Calculated properties

formula; space group; case; theory; result
tetragonal WZr8; I4/mmm, #139; -; DFT-r2SCAN; density of states within about 0.2 eV of the Fermi level 1.532 states/eV per atom
tetragonal Co2InMnN; P4/mmm, #123; -; DFT-r2SCAN; "density of states within about 0.2 eV of the Fermi level 0.455 states/eV per atom; spin polarisation near the Fermi level -54.54 %; largest spin moment on one atom 3.331 μB"
rhombohedral Hf2MgPt4Zn; R-3m, #166; -; optB88-vdW; density of states within about 0.2 eV of the Fermi level 0.506 states/eV per atom
rhombohedral Mo3Nb2; R-3m, #166; -; DFT-PBEsol; density of states within about 0.2 eV of the Fermi level 0.565 states/eV per atom
cubic GaOY3; Pm-3m, #221; -; DFT-r2SCAN; "density of states within about 0.2 eV of the Fermi level 0.553 states/eV per atom; shear modulus (Hill average) 51.95 GPa; Young's modulus (Hill average) 130.9 GPa; elastic constant C11 168.5 GPa; elastic constant C12 51.92 GPa; elastic constant C44 48.10 GPa"
HfTa3Cr4; P4/mmm; -; DFT-r2SCAN; density of states within about 0.2 eV of the Fermi level 1.333 states/eV per atom
rhombohedral ordered ScAs0.5Sb0.5; R-3m, #166; +1.5% biaxial strain in the (10-10) plane; DFT-HSE06; density of states within about 0.2 eV of the Fermi level 0.119 states/eV per atom
tetragonal C2CoLu; P4/nmm, #129; -; DFT-r2SCAN; "density of states within about 0.2 eV of the Fermi level 0.171 states/eV per atom; shear modulus (Hill average) 114.4 GPa; Young's modulus (Hill average) 290.0 GPa; elastic constant C11 344.4 GPa; elastic constant C12 151.8 GPa; elastic constant C13 118.8 GPa"
orthorhombic As2Ni5Sn; Immm, #71; -; PBEsol+SOC; density of states within about 0.2 eV of the Fermi level 0.681 states/eV per atom
cubic Pt3Ta; Pm-3m, #221; -; LAK; "density of states within about 0.2 eV of the Fermi level 1.168 states/eV per atom; mean Fermi velocity 2.671 10⁵ m/s"
monoclinic HfSe2SnTe2; Cm, #8; -; rVV10; "density of states within about 0.2 eV of the Fermi level 0.415 states/eV per atom; shear modulus (Hill average) 11.10 GPa; Young's modulus (Hill average) 29.62 GPa; Poisson's ratio (Hill average) 0.334"
tetragonal AgAuNi6; P4/mmm, #123; no spin; optB86b-vdW; density of states within about 0.2 eV of the Fermi level 2.388 states/eV per atom